compound	symmetry	method	result
TlIrCl6	R-3m	r2SCAN+SOC	energy separation of the spin-split valence bands 0.00 meV; valence-band spin-splitting strength α$_{v}$ 0.00 eV Å; energy separation of the spin-split conduction bands 0.00 meV; conduction-band spin-splitting constant α 0.00 eV Å
triclinic Sr$_{4}$HfN$_{4}$	P$\bar{1}$, no. 2	r2SCAN+SOC	energy separation of the spin-split valence bands 0.00 meV; valence-band spin-splitting strength α$_{v}$ 0.00 eV Å; energy separation of the spin-split conduction bands 0.00 meV; conduction-band spin-splitting constant α 0.00 eV Å
monoclinic Cs$_{3}$NpO$_{4}$(OH)$_{2}$·3H$_{2}$O	C2/c, no. 15	r2SCAN+SOC	energy separation of the spin-split valence bands 0.00 meV; valence-band spin-splitting strength α$_{v}$ 0.00 eV Å; energy separation of the spin-split conduction bands 0.00 meV; conduction-band spin-splitting constant α 0.00 eV Å
BaBPO5	P3221	r2SCAN+SOC	energy separation of the spin-split valence bands 0.00 meV; energy separation of the spin-split conduction bands 0.00 meV
orthorhombic LiCuHfSeS$_{2}$	Cmcm, no. 63	r2SCAN+SOC	energy separation of the spin-split valence bands 0.00 meV; valence-band spin-splitting strength α$_{v}$ 0.00 eV Å; energy separation of the spin-split conduction bands 0.00 meV; conduction-band spin-splitting constant α 0.00 eV Å
monoclinic C$_{3}$H$_{4}$Cl$_{2}$N$_{4}$O$_{4}$	Cc, no. 9	r2SCAN+SOC	energy separation of the spin-split valence bands 0.00 meV; energy separation of the spin-split conduction bands 0.00 meV
InGa3Se4	P63mc	r2SCAN+SOC	energy separation of the spin-split valence bands 0.00 meV; energy separation of the spin-split conduction bands 0.00 meV; conduction-band spin-splitting constant α 0.10 eV Å
monoclinic Ba$_{2}$SrAl$_{2}$Sb$_{4}$	C2/m, no. 12	r2SCAN+SOC	energy separation of the spin-split valence bands 0.00 meV; valence-band spin-splitting strength α$_{v}$ 0.00 eV Å; energy separation of the spin-split conduction bands 0.00 meV; conduction-band spin-splitting constant α 0.00 eV Å
cubic BaIn$_{2}$O$_{4}$	Fd$\bar{3}$m, no. 227	r2SCAN+SOC	energy separation of the spin-split valence bands 0.00 meV; valence-band spin-splitting strength α$_{v}$ 0.00 eV Å; energy separation of the spin-split conduction bands 0.00 meV; conduction-band spin-splitting constant α 0.00 eV Å
CsLu(BH4)4	I41/a	r2SCAN+SOC	energy separation of the spin-split valence bands 0.00 meV; valence-band spin-splitting strength α$_{v}$ 0.00 eV Å; energy separation of the spin-split conduction bands 0.00 meV; conduction-band spin-splitting constant α 0.00 eV Å
orthorhombic Y$_{2}$CuScTe$_{5}$	Cmc2$_{1}$, no. 36	r2SCAN+SOC	energy separation of the spin-split valence bands 29 meV; valence-band spin-splitting strength α$_{v}$ 0.70 eV Å; energy separation of the spin-split conduction bands 0.00 meV
trigonal KLuMo$_{2}$O$_{8}$	P$\bar{3}$m1, no. 164	r2SCAN+SOC	energy separation of the spin-split valence bands 0.00 meV; valence-band spin-splitting strength α$_{v}$ 0.00 eV Å; energy separation of the spin-split conduction bands 0.00 meV; conduction-band spin-splitting constant α 0.00 eV Å
monoclinic Na$_{2}$HgIn$_{2}$Br$_{6}$	C2/m, no. 12	r2SCAN+SOC	energy separation of the spin-split valence bands 0.00 meV; valence-band spin-splitting strength α$_{v}$ 0.00 eV Å; energy separation of the spin-split conduction bands 0.00 meV; conduction-band spin-splitting constant α 0.00 eV Å
RaSnTeO6	P312	r2SCAN+SOC	energy separation of the spin-split valence bands 110 meV; energy separation of the spin-split conduction bands 0.00 meV
rhombohedral Na$_{6}$OBr$_{4}$	R$\bar{3}$c, no. 167	r2SCAN+SOC	energy separation of the spin-split valence bands 0.00 meV; valence-band spin-splitting strength α$_{v}$ 0.00 eV Å; energy separation of the spin-split conduction bands 0.00 meV; conduction-band spin-splitting constant α 0.00 eV Å
monoclinic C$_{8}$H$_{7}$NO$_{3}$	Pc, no. 7	r2SCAN+SOC	energy separation of the spin-split valence bands 0.00 meV; energy separation of the spin-split conduction bands 0.00 meV
monoclinic Tl$_{2}$ThSe$_{3}$	C2/m, no. 12	r2SCAN+SOC	energy separation of the spin-split valence bands 0.00 meV; valence-band spin-splitting strength α$_{v}$ 0.00 eV Å; energy separation of the spin-split conduction bands 0.00 meV; conduction-band spin-splitting constant α 0.00 eV Å
monoclinic Li$_{5}$TaO$_{5}$	C2/c, no. 15	r2SCAN+SOC	energy separation of the spin-split valence bands 0.00 meV; valence-band spin-splitting strength α$_{v}$ 0.00 eV Å; energy separation of the spin-split conduction bands 0.00 meV; conduction-band spin-splitting constant α 0.00 eV Å
monoclinic CaYAgSe$_{3}$	P2$_{1}$/m, no. 11	r2SCAN+SOC	energy separation of the spin-split valence bands 0.00 meV; valence-band spin-splitting strength α$_{v}$ 0.00 eV Å; energy separation of the spin-split conduction bands 0.00 meV; conduction-band spin-splitting constant α 0.00 eV Å
triclinic Na$_{6}$Hf$_{2}$O$_{7}$	P$\bar{1}$, no. 2	r2SCAN+SOC	energy separation of the spin-split valence bands 0.00 meV; valence-band spin-splitting strength α$_{v}$ 0.00 eV Å; energy separation of the spin-split conduction bands 0.00 meV; conduction-band spin-splitting constant α 0.00 eV Å
rhombohedral Rb$_{2}$Na$_{2}$BaSb$_{2}$	R$\bar{3}$m, no. 166	r2SCAN+SOC	energy separation of the spin-split valence bands 0.00 meV; valence-band spin-splitting strength α$_{v}$ 0.00 eV Å; energy separation of the spin-split conduction bands 0.00 meV; conduction-band spin-splitting constant α 0.00 eV Å
triclinic Lu$_{3}$Y$_{5}$O$_{12}$	P1, no. 1	r2SCAN+SOC	energy separation of the spin-split valence bands 42 meV; valence-band spin-splitting strength α$_{v}$ 0.19 eV Å; energy separation of the spin-split conduction bands 0.00 meV
monoclinic Tl$_{2}$LaBiSe$_{4}$	P2/m, no. 10	r2SCAN+SOC	energy separation of the spin-split valence bands 0.00 meV; valence-band spin-splitting strength α$_{v}$ 0.00 eV Å; energy separation of the spin-split conduction bands 0.00 meV; conduction-band spin-splitting constant α 0.00 eV Å
C13H22SSi2	P-1	r2SCAN+SOC	energy separation of the spin-split valence bands 0.00 meV; valence-band spin-splitting strength α$_{v}$ 0.00 eV Å; energy separation of the spin-split conduction bands 0.00 meV; conduction-band spin-splitting constant α 0.00 eV Å
hexagonal Zn$_{2}$In$_{2}$S$_{5}$	P6$_{3}$mc, no. 186	r2SCAN+SOC	energy separation of the spin-split valence bands 0.00 meV; energy separation of the spin-split conduction bands 0.00 meV; conduction-band spin-splitting constant α 0.07 eV Å
rhombohedral SrPdF$_{6}$	R$\bar{3}$m, no. 166	r2SCAN+SOC	energy separation of the spin-split valence bands 0.00 meV; valence-band spin-splitting strength α$_{v}$ 0.00 eV Å; energy separation of the spin-split conduction bands 0.00 meV; conduction-band spin-splitting constant α 0.00 eV Å
tetragonal ordered Cs$_{0.5}$Rb$_{0.5}$ClF	I4mm, no. 107	r2SCAN+SOC	energy separation of the spin-split valence bands 0.00 meV; energy separation of the spin-split conduction bands 0.00 meV
B3N3Cl6	R3	r2SCAN+SOC	energy separation of the spin-split valence bands 0.00 meV; energy separation of the spin-split conduction bands 0.00 meV
rhombohedral MgAsSe$_{3}$	R$\bar{3}$, no. 148	r2SCAN+SOC	energy separation of the spin-split valence bands 0.00 meV; valence-band spin-splitting strength α$_{v}$ 0.00 eV Å; energy separation of the spin-split conduction bands 0.00 meV; conduction-band spin-splitting constant α 0.00 eV Å
trigonal Tl$_{3}$Mg$_{2}$ZnF$_{9}$	P$\bar{3}$m1, no. 164	r2SCAN+SOC	energy separation of the spin-split valence bands 0.00 meV; valence-band spin-splitting strength α$_{v}$ 0.00 eV Å; energy separation of the spin-split conduction bands 0.00 meV; conduction-band spin-splitting constant α 0.00 eV Å
KLiP2O6	C2/c	r2SCAN+SOC	energy separation of the spin-split valence bands 0.00 meV; valence-band spin-splitting strength α$_{v}$ 0.00 eV Å; energy separation of the spin-split conduction bands 0.00 meV; conduction-band spin-splitting constant α 0.00 eV Å
rhombohedral ordered Mg$_{0.75}$Cd$_{0.25}$CO$_{3}$	R32, no. 155	r2SCAN+SOC	energy separation of the spin-split valence bands 3 meV; energy separation of the spin-split conduction bands 0.00 meV